Compound & Case & Functional & Remark & Diffusion activation energy Q = E_f + E_m along [-110], stoichiometric crystal at 300 °C [eV] \\
\hline
Ni adatom on Ni/Si-terminated fluorite NiSi2(110) & ideal cut & DFT-r2SCAN & this method missed its lab check on pure metals' adatoms; which defect holds an off-stoichiometry is unsure; this ideal face wouldn't be stable in equilibrium & 2.77 \\